Simulation summary

crystal	space group	method	result
Cu₂AuPS₄	I4̄2m	DFT-r2SCAN	magnitude of CQ(Au) 269 MHz; max. NQR freq. (Au) 134 MHz
PdAuBi₆	R3̄	r2SCAN+rVV10	magnitude of CQ(Au) 142 MHz; max. NQR freq. (Au) 71.1 MHz
CaAu₂Ga	P6₃/mmc	DFT-r2SCAN	magnitude of CQ(Au) 41.1 MHz; max. NQR freq. (Au) 20.5 MHz
Ba6CuAu	P-31c	DFT-r2SCAN	magnitude of CQ(Cu) 3.43 MHz; max. NQR freq. (Cu) 1.71 MHz; principal EFG component Vzz at the Au site 2.28 ×10²¹ V/m²; ηQ(Au) 0.00; magnitude of CQ(Au) 30.1 MHz; max. NQR freq. (Au) 15.1 MHz
WRhIr	P2₁/m	DFT-r2SCAN	magnitude of CQ(Ir) 121 MHz; max. NQR freq. (Ir) 66.7 MHz
Sc4Co2IrCu	R-3m	DFT-r2SCAN	magnitude of CQ(Ir) 46.6 MHz; max. NQR freq. (Ir) 26.2 MHz
SrIr2PdGa4	R-3m	DFT-r2SCAN	magnitude of CQ(Ir) 34.7 MHz; max. NQR freq. (Ir) 17.4 MHz
CsNdHgSe₃	Cmcm	r2SCAN+rVV10	magnitude of CQ(Hg) 177 MHz; max. NQR freq. (Hg) 89.4 MHz
Sc₃Au₂Al₃	P6̄2m	DFT-r2SCAN	magnitude of CQ(Au) 208 MHz; max. NQR freq. (Au) 104 MHz
La₂RuAu₃Al₄	P4̄m2	DFT-r2SCAN	magnitude of CQ(Ru) 8.07 MHz; max. NQR freq. (Ru) 2.42 MHz
Th2IrI2	C2/m	r2SCAN+rVV10	magnitude of CQ(Ir) 387 MHz; max. NQR freq. (Ir) 221 MHz
ScIrAl₅	P4/mmm	DFT-r2SCAN	magnitude of CQ(Ir) 162 MHz; max. NQR freq. (Ir) 80.9 MHz
Ta₃NbOs₂	Cmmm	DFT-r2SCAN	magnitude of CQ(Os) 343 MHz; max. NQR freq. (Os) 172 MHz
La6AuN	R-3	DFT-r2SCAN	magnitude of CQ(Au) 148 MHz; max. NQR freq. (Au) 74.1 MHz; principal EFG component Vzz at the N site 0.20 ×10²¹ V/m²; magnitude of CQ(N) 0.097 MHz; max. NQR freq. (N) 0.073 MHz
TiRh₄Ir	Cmmm	DFT-r2SCAN	magnitude of CQ(Ir) 212 MHz; max. NQR freq. (Ir) 109 MHz
LaMg₂PtAu	I4mm	DFT-r2SCAN	magnitude of CQ(Au) 320 MHz; max. NQR freq. (Au) 160 MHz